Relaxed structures from a DFT study of the aqueous cleavage of the Si-Si bond of Si(SiH3)(SnH3)(OH)-SiH3 (a cluster model of SiGeSn) by HF2⁻; 3 further explicit waters

They can include metastable forms and fragments. Learned potentials proposed many of the starting structures.

The reactants' complex (2 F, 17 H, 4 O, 3 Si and 1 Sn atoms, charge -1, singlet), relaxed in B3LYP-D4 in a continuum of water:
27
pbc="F F F"
O 0.493 0.789 -1.315
Si -0.443 -0.592 -1.348
Si -1.807 -0.462 -3.251
Sn -1.977 -0.776 0.744
Si 0.885 -2.53 -1.417
F 0.43 1.364 3.574
F 1.125 2.892 2.008
O 1.567 -0.869 2.506
O -0.537 3.177 -0.139
O 2.347 0.952 0.552
H 1.228 0.827 -0.628
H -1.002 -0.369 -4.499
H -2.65 -1.685 -3.319
H -2.702 0.725 -3.182
H -2.254 0.751 1.479
H -1.307 -1.811 1.947
H -3.514 -1.437 0.336
H -0.005 -3.723 -1.441
H 1.752 -2.618 -0.211
H 1.759 -2.569 -2.622
H 0.744 2.102 2.847
H 1.099 -0.139 2.97
H 0.857 -1.448 2.185
H 0.026 3.122 0.664
H -0.28 2.383 -0.65
H 2.156 0.207 1.171
H 2.01 1.737 1.041

The products' complex (2 F, 17 H, 4 O, 3 Si and 1 Sn atoms, charge -1, singlet), relaxed in B3LYP-D4 in a continuum of water:
27
pbc="F F F"
O -0.81 -2.548 -0.502
Si 0.056 -1.175 -0.997
Si 2.332 -1.41 -1.569
Sn -1.216 1.094 -1.124
Si 2.687 2.402 -0.204
F -0.382 -1.488 -2.679
F 0.458 -0.899 0.705
O -3.088 0.085 2.203
O -0.456 0.837 2.564
O -2.466 -2.626 1.742
H -1.236 -3.006 -1.242
H 2.66 -2.853 -1.771
H 2.658 -0.72 -2.849
H 3.28 -0.894 -0.54
H -1.216 1.797 -2.706
H -0.628 2.35 -0.09
H -2.897 0.959 -0.721
H 2.271 1.687 1.024
H 2.251 3.818 -0.128
H 4.166 2.35 -0.331
H -2.168 0.411 2.363
H -3.307 0.425 1.32
H -0.364 1.706 2.143
H -1.87 -2.588 0.961
H -0.073 0.214 1.906
H 2.072 1.76 -1.39
H -2.712 -1.689 1.908

An intermediate (2 F, 17 H, 4 O, 3 Si and 1 Sn atoms, charge -1, singlet), relaxed in B3LYP-D4 in a continuum of water:
27
pbc="F F F"
O 0.245 -0.554 -1.527
Si 0.55 0.874 -0.682
Si 2.223 2.264 -1.54
Sn 3.043 -0.821 0.213
Si 0.204 0.88 1.631
F -0.865 1.681 -1.212
F -4.598 1.872 0.943
O -2.477 -1.701 1.01
O -3.254 0.416 -0.47
O -0.202 -2.82 -0.025
H -0.506 -0.502 -2.141
H 3.075 1.542 -2.521
H 3.077 2.735 -0.418
H 1.678 3.47 -2.234
H 4.433 -0.441 1.256
H 2.602 -2.342 1.037
H 3.986 -1.586 -1.087
H 1.332 1.634 2.242
H 0.177 -0.485 2.213
H -1.066 1.56 2.029
H 0.561 -2.874 0.574
H -3.165 -2.384 0.989
H -2.454 0.887 -0.775
H -2.93 -0.37 0.052
H -4.029 1.272 0.366
H -1.656 -2.151 0.686
H 0.015 -2.058 -0.611
